First-principles data

zirconium disilicide (ZrSi2) (Cmcm, no. 63), (010)-oriented surface; RPBE; RPBE adsorption energy of H: -0.18 eV; RPBE adsorption energy of N: -0.53 eV; hydrogen adsorption energy minus nitrogen adsorption energy calculated with the RPBE functional: 0.35 eV
NiLaBC(001) slab (P4/nmm, no. 129); RPBE; RPBE adsorption energy of H: -0.28 eV
Pd2InAl (P21), (100) surface; RPBE (remark: relaxed again to a volume 10% larger than its try's); RPBE adsorption energy of H: 0.37 eV; RPBE adsorption energy of CO: -0.60 eV; DFT-RPBE adsorption energy of atomic hydrogen minus that of CO: 0.97 eV
CrB-type vanadium monoboride(010) slab; RPBE; RPBE adsorption energy of H: -0.63 eV